| Crystal | Space group | Theory | Result |
|---|---|---|---|
| CuMgMn3O8 | C2/m | r²SCAN+U | zz component of the Cu electric-field-gradient tensor in its principal axis system 25.7 ×10²¹ V/m²; electric field gradient asymmetry η at the copper nucleus 0.06; Cu quadrupolar coupling magnitude 137 MHz; frequency of the uppermost Cu NQR line 68.4 MHz; zz component of the Mg electric-field-gradient tensor in its principal axis system -1.46 ×10²¹ V/m²; electric field gradient asymmetry η at the magnesium nucleus 0.83 |
| FeNi3Pd12 | P4/mmm | DFT-r2SCAN | zz component of the Fe electric-field-gradient tensor in its principal axis system -1.28 ×10²¹ V/m²; electric field gradient asymmetry η at the iron nucleus 0.00 |
| SrZnSn3 | I4mm | DFT-r2SCAN | zz component of the Sr electric-field-gradient tensor in its principal axis system -1.52 ×10²¹ V/m²; electric field gradient asymmetry η at the strontium nucleus 0.00; Sr quadrupolar coupling magnitude 11.2 MHz; frequency of the uppermost Sr NQR line 1.87 MHz; zz component of the Zn electric-field-gradient tensor in its principal axis system -1.55 ×10²¹ V/m²; electric field gradient asymmetry η at the zinc nucleus 0.00 |
| C<sub>16</sub>H<sub>12</sub>ClNO<sub>3</sub> | P-1 | r²SCAN+rVV10 | zz component of the N electric-field-gradient tensor in its principal axis system -6.02 ×10²¹ V/m²; electric field gradient asymmetry η at the nitrogen nucleus 0.31; N quadrupolar coupling magnitude 2.98 MHz; frequency of the uppermost N NQR line 2.46 MHz; zz component of the Cl electric-field-gradient tensor in its principal axis system 34.4 ×10²¹ V/m²; electric field gradient asymmetry η at the chlorine nucleus 0.16 |
| C<sub>15</sub>H<sub>12</sub>ClN<sub>3</sub>O<sub>5</sub> | P2<sub>1</sub> | r²SCAN+rVV10 | zz component of the Cl electric-field-gradient tensor in its principal axis system 34.4 ×10²¹ V/m²; electric field gradient asymmetry η at the chlorine nucleus 0.13; Cl quadrupolar coupling magnitude 67.9 MHz; frequency of the uppermost Cl NQR line 34.0 MHz |
| Pd<sub>2</sub>HfY | R-3m | DFT-r2SCAN | zz component of the Pd electric-field-gradient tensor in its principal axis system 0.46 ×10²¹ V/m²; electric field gradient asymmetry η at the palladium nucleus 0.00; Pd quadrupolar coupling magnitude 7.32 MHz; frequency of the uppermost Pd NQR line 2.20 MHz |
| C14H10BrN3 | Cc | r²SCAN+rVV10 | zz component of the Br electric-field-gradient tensor in its principal axis system 73.6 ×10²¹ V/m²; electric field gradient asymmetry η at the bromine nucleus 0.06; Br quadrupolar coupling magnitude 549 MHz; frequency of the uppermost Br NQR line 275 MHz |
| Y<sub>3</sub>LaO<sub>6</sub> | Ia-3 | DFT-r2SCAN | zz component of the O electric-field-gradient tensor in its principal axis system -1.74 ×10²¹ V/m²; electric field gradient asymmetry η at the oxygen nucleus 0.33; O quadrupolar coupling magnitude 1.08 MHz; frequency of the uppermost O NQR line 0.316 MHz |